| Compound | Symmetry | System | Theory | Remark | CBM depth below vacuum [eV] |
|---|---|---|---|---|---|
| CsBiSTe(11$\bar{2}$0) surface | R3m, rhombohedral | 6.5 Å thick film | DFT (r2SCAN) | - | 3.41 |
| Ga$_{6}$P$_{5}$Sb(010) surface | Cm, monoclinic | 11.7 Å thick film | DFT-LDA | - | 4.49 |
| In2GaAl2Sb5 | I-4m2 | (100) surface, 6.7 Å film | DFT (r2SCAN) | - | 4.60 |
| YTaN$_{2}$O(110) surface | Pmc2$_{1}$, orthorhombic | 6.3 Å thick film | r²SCAN+D3(BJ) | - | 3.76 |
| ordered GeS$_{0.5}$Te$_{0.5}$(110) surface | P2$_{1}$/m, monoclinic | 13.1 Å thick film | DFT (PBEsol) | - | 4.26 |
| Gd$_{2}$O$_{3}$ | - | (11$\bar{2}$0) thin film, about 7 Å thick, with gallium in place of the outermost gadolinium | hybrid DFT (HSE06) | - | 4.34 |
| ZrSi$_{2}$O$_{6}$(001) surface | C2/c, monoclinic | 10.2 Å thick film | DFT (PBEsol) | - | 2.80 |
| Ag$_{2}$GaBO$_{4}$(100) surface | I$\bar{4}$, tetragonal | 9.7 Å thick film | r²SCAN+rVV10 | - | 4.68 |
| Ca$_{2}$HgBr$_{6}$ | C2/m, monoclinic | atomically thin sheet, 2L | HSE12s+SOC | - | 4.62 |
| CoTiRhSe$_{4}$(010) surface | Cm, monoclinic | 3.5 Å thick film | DFT (r2SCAN) | - | 5.08 |
| TiRuO$_{3}$(100) surface | P2$_{1}$/m, monoclinic | 10.4 Å thick film | SOGGA | - | 5.25 |
| ScAlCl6 | R3 | sheet, 1 layer | r²SCAN+D3(BJ) | - | 4.01 |
| LaAuSn(110) surface | F$\bar{4}$3m, cubic | 4.9 Å thick film | DFT-LDA | - | 3.29 |
| Rb$_{2}$AgPS$_{4}$(100) surface | P$\bar{1}$, triclinic | 11.5 Å thick film | hybrid DFT (HSE06) | - | 1.37 |
| SrCaZnP2 | Cmc21 | (100) surface, 8.2 Å film | SCAN+rVV10 | - | 2.74 |
| Pd$_{3}$NiSe$_{8}$ | C2/m, monoclinic | atomically thin sheet, layer number N = 1 | HSE06+D3(BJ) | - | 4.77 |
| PdSnSe$_{4}$ | - | neutral vacant Sn site in a sheet, supercell of 36 atoms | hybrid DFT (HSE06) | - | 4.94 |
| avogadrite (KBF4) | Pnma | (001) surface, 10.5 Å film | DFT (PBEsol) | - | 1.18 |
| Ca$_{2}$PF(010) surface | Pmmn, orthorhombic | 10.6 Å thick film | hybrid DFT (HSE06) | - | 1.94 |
| MgZn$_{2}$S$_{2}$Se(010) surface | Imm2, orthorhombic | 11.8 Å thick film | DFT-LDA | - | 4.14 |
| RbNaHg2Br6 | R-3 | (11-20) surface, 3.6 Å film | HSE12s+SOC | doubtful: the cells may differ in a second way, such as a distortion that only some of them made, so their differences needn't come from the stated change | 3.06 |
| CsIF$_{6}$(11$\bar{2}$0) surface | R$\bar{3}$, rhombohedral | 8.1 Å thick film | hybrid DFT (HSE06) | - | 2.58 |
| VSe$_{2}$ | R3m, rhombohedral | atomically thin sheet, 3L | HISS | doubtful | 5.64 |
| K4BeP2 | R-3m | (11-20) surface, 5.5 Å film | r²SCAN+D3(BJ)-ATM | - | 1.05 |
| VAlO$_{3}$(110) surface | P2$_{1}$/m, monoclinic | 10.4 Å thick film | hybrid DFT (HSE06) | not the ground state | 3.22 |
| monoclinic InNbO$_{4}$(010) surface | - | 17.4 Å thick film | DFT (r2SCAN) | - | 3.53 |
| ZrSn$_{3}$Se$_{8}$ | P2/m, monoclinic | atomically thin sheet, 2L | OFR2 | - | 5.73 |
| Sr2AuN | R3m | (11-20) surface, 7.6 Å film | optB88-vdW | - | 1.27 |
| CdHg4Se2Te3 | R3m | (11-20) surface, 6.8 Å film | DFT (PBEsol) | - | 4.31 |
| Li2CN2 | I4/mmm | (100) surface, 3.7 Å film | DFT (PBEsol) | - | 1.36 |
| KTlCl$_{2}$(110) surface | Fm$\bar{3}$m, cubic | 8.0 Å thick film | TASK | - | 0.54 |
| ordered In$_{0.8}$Al$_{0.2}$N(010) surface | Cm, monoclinic | 6.9 Å thick film | DFT (r2SCAN) | - | 4.46 |